| compound | case | functional | remark | result |
|---|---|---|---|---|
| beta-trisilicon tetranitride | niobium-on-silicon substitution (NbSi), charge 0, spin 1/2, about Cs symmetry, nucleus: Si with 4 N at 1.73 to 1.75 Å, 4.58 Å from the atom with the most spin | PBEsol on HSE06 geometries | the isotropic part lacks core polarization | ²⁹Si isotropic hyperfine coupling constant -17.5 MHz; b(²⁹Si) (A∥ = a + 2b) -1.08 MHz |
| interstitial O near the interface of amorphous Al2O3 on amorphous In3GaZn2O8 | 2.6 Å into the amorphous In3GaZn2O8 from interface 2, bonded to 1 O + 1 Zn at charge +1, bonded to 1 Ga + 1 In + 1 Zn at charge -2 | HSE06 | one site in one model; shallow levels aren't counted; its depth differs with its charge | lowest-formation-energy charge state with the Fermi level at the valence band edge of amorphous In3GaZn2O8 1 e; equilibrium charge state at EF = EC in a-In3GaZn2O8 -2 e |
| Ru/H/Si(100)-(2×1) (single Ru adatom, one H per dimer atom) | - | r²SCAN+rVV10 | the adatom is metastable, as it's lower once it enters or rearranges the surface; it lies within the top layers, so is no ordinary adatom; functionals disagree on its spin | distance to the closest Si atom at the energetically most favorable site 2.37 Å; zad − z_top(clean) at the lowest-energy site -2.63 Å; q_Bader at the most stable adsorption site -0.29 e; absolute Hirshfeld spin moment of the adatom at its most stable site 1.28 Bohr magnetons |
| wurtzite Zn0.67Mg0.33O doped with Na on 8.33% of cation sites and charge-compensated by vacancies on 4.17% of the O sites | stress-free, one quasi-random Zn28Mg16Na4O46 cell, lowest unconstrained path found for polarization reversal in 48 formula units | PBEsol | not checked against measurements | barrier height for polarization switching 49.9 meV per formula unit |